With r2SCAN, we obtain for MgTiGa2 in No. 123 a lattice constant a of 4.080 Å and a lattice constant c of 3.887 Å. Calculations on Ga6AlAs4Sb3 in Cm with PBEsol yield a lattice constant a of 7.182 Å, a lattice constant b of 4.147 Å and a lattice constant c of 23.79 Å. With r2SCAN, we obtain for BaMg2AgSi in No. 42 a lattice constant a of 6.468 Å, a lattice constant b of 6.484 Å, a lattice constant c of 11.99 Å, a density of 4.253 g/cm³, a mean distance to the nearest neighbour of 2.871 Å and a mean distance from Ag to its 5 nearest neighbours of 2.852 Å. With r2SCAN+rVV10, we obtain for an In_Ti center in W2TiMoTe8 in No. 25 (1 of 4 replaced) a lattice constant a of 3.582 Å, a lattice constant b of 14.12 Å, a lattice constant c of 6.265 Å, a mean distance from the doped site to its 6 nearest neighbours of 2.932 Å and a change in volume per atom of 1.370 %. Calculations on Hg substituting for Zn in SrZn2O3 in Immm (1 in 18) with r2SCAN yield a lattice constant a of 3.329 Å, a lattice constant b of 4.289 Å, a lattice constant c of 10.52 Å, a mean distance from the doped site to its 5 nearest neighbours of 2.266 Å and a change in volume per atom of 1.720 %. With PBEsol, we obtain for RbTlCdSe2 in No. 12 a lattice constant a of 17.50 Å, a lattice constant b of 4.400 Å, a lattice constant c of 9.736 Å, a density of 5.679 g/cm³, a mean distance to the nearest neighbour of 2.876 Å and a β of the conventional cell of 119.0 °. Calculations on a substitutional vanadium impurity at the Ta site in M-type YTaO4 (1 of 4 replaced) with HSE06 yield a lattice constant a of 7.006 Å, a lattice constant b of 10.99 Å, a lattice constant c of 5.027 Å, a mean distance from the doped site to its 4 nearest neighbours of 1.736 Å and a change in volume per atom of -0.642 %. With HSE06, we obtain for a Mn_Ge center (site 2 of 3) in CaGeO3 wollastonite in No. 2 (1 of 6 replaced) a lattice constant a of 7.302 Å, a lattice constant b of 7.615 Å, a lattice constant c of 8.129 Å, a mean distance from the doped site to its 4 nearest neighbours of 1.759 Å and a change in volume per atom of 0.159 %. Calculations on Hf2Se3 in No. 148 with r2SCAN yield a lattice constant a of 6.475 Å, a lattice constant c of 18.84 Å, a density of 8.651 g/cm³, a mean distance to the nearest neighbour of 2.680 Å and a mean distance from Hf to its 6 nearest neighbours of 2.692 Å. Calculations on HfTi3Ni4Si4 in No. 215 with r2SCAN yield a lattice constant a of 5.596 Å. With PBEsol, we obtain for Ag substituting for Pd in DyPdBi in F-43m (1 in 8) a lattice constant a of 6.675 Å, a mean distance from the doped site to its 8 nearest neighbours of 2.940 Å and a change in volume per atom of 1.241 %. Calculations on a Na_Hg center in stannite Cu2HgSnTe4 (1 of 4 replaced) with r2SCAN yield a lattice constant a of 6.258 Å, a lattice constant c of 12.43 Å, a mean distance from the doped site to its 4 nearest neighbours of 2.927 Å and a change in volume per atom of 0.421 %. Calculations on Sr2MgAg in No. 225 with r2SCAN yield a lattice constant a of 8.090 Å. With r2SCAN, we obtain for a Hf_V center (site 2 of 2) in Sc3VO6 in No. 148 (1 of 4 replaced) a lattice constant a of 8.890 Å, a lattice constant c of 10.24 Å, a mean distance from the doped site to its 6 nearest neighbours of 2.072 Å and a change in volume per atom of 1.897 %. Calculations on an Au_Ni center (next to 4 Fe and 8 Ni) in FeCo2Ni2 in No. 107 (10% Au-doped) with r2SCAN yield a lattice constant a of 2.499 Å, a lattice constant c of 17.89 Å, a mean distance from the doped site to its 12 nearest neighbours of 2.584 Å and a change in volume per atom of 2.834 %. With r2SCAN, we obtain for LuIrAl in No. 189 a lattice constant a of 6.927 Å, a lattice constant c of 3.949 Å, a density of 11.97 g/cm³, a mean distance to the nearest neighbour of 2.701 Å and a shortest distance between two atoms of 2.598 Å. Calculations on Mg3ZnO4 in No. 8 with HSE06 yield a lattice constant a of 11.68 Å, a lattice constant b of 3.275 Å, a lattice constant c of 5.658 Å, a density of 3.548 g/cm³, a mean distance to the nearest neighbour of 1.969 Å and a β of the conventional cell of 119.0 °. With r2SCAN, we obtain for an Al_Zn center (site 1 of 2) in Zn2GeO4 in No. 148 (1 of 12 replaced) a lattice constant a of 14.27 Å, a lattice constant c of 9.513 Å, a mean distance from the doped site to its 4 nearest neighbours of 1.785 Å and a change in volume per atom of -0.263 %. With r2SCAN, we obtain for Ca8N4Se in I-4m2 a lattice constant a of 7.505 Å and a lattice constant c of 10.62 Å. With rev-vdW-DF2, we obtain for Ag2BiF8 in No. 12 a lattice constant a of 9.442 Å, a lattice constant b of 7.283 Å, a lattice constant c of 5.091 Å, a density of 5.584 g/cm³, a mean distance to the nearest neighbour of 2.052 Å and a β of the conventional cell of 101.6 °. With r2SCAN, we obtain for Hf3V2Ge3 in P63/mcm a lattice constant a of 7.697 Å and a lattice constant c of 5.200 Å. Calculations on a Sn_Ga center (site 1 of 3) in Ga3Al5P7As in No. 160 (1 of 9 replaced) with r2SCAN yield a lattice constant a of 3.901 Å, a lattice constant c of 76.32 Å, a mean distance from the doped site to its 4 nearest neighbours of 2.541 Å and a change in volume per atom of 1.074 %. With HSE06, we obtain for InAl3P2Sb2 in No. 160 a lattice constant a of 4.192 Å, a lattice constant c of 41.03 Å, a density of 3.999 g/cm³, a mean distance to the nearest neighbour of 2.483 Å and a shortest distance between two atoms of 2.359 Å. With r2SCAN, we obtain for SrNiCuSi in No. 187 a lattice constant a of 4.066 Å and a lattice constant c of 10.55 Å.